We ran PBEsol on r²SCAN+rVV10 geometries on rutile TiO2 with 1 Ti replaced by Zn and 1 by W in a supercell of 16 formula units (lowest arrangement found, stress-free, space group Fmm2, the ideal rutile cell's axes a ≤ b) (remark: not checked against measurements) and found that its mean Born effective charge of Zn along a is 2.42 e, its mean Born effective charge of Zn along b is 2.42 e, its mean Born effective charge of Zn along c is 3.10 e, its mean Born effective charge of O along a is -3.06 e, its mean Born effective charge of O along b is -3.06 e and its mean Born effective charge of O along c is -3.63 e.